DFT results

Within HSE, the H_{i}–B_{Si} complex in alpha-quartz silicon(IV) oxide [P3_221] (charge +1, spin 1/2, about C1 symmetry, nucleus: O with 1 B at 1.48 Å and 1 Si at 1.71 Å, with the most spin) (remark: HSE06, which gave the structure, may spread the hole too far) is found to have an isotropic ¹⁷O hyperfine coupling a of -45.0 MHz, an axial ¹⁷O hyperfine coupling b (A∥ = a + 2b) of -97.6 MHz, a quadrupole coupling eQVzz/h of ¹⁷O of 9.83 MHz, a field-gradient asymmetry η of 0.77, a net spin on the atom (in its Voronoi cell) of 0.606 electrons and a net s spin on the atom (in its PAW sphere) of 0.010 electrons.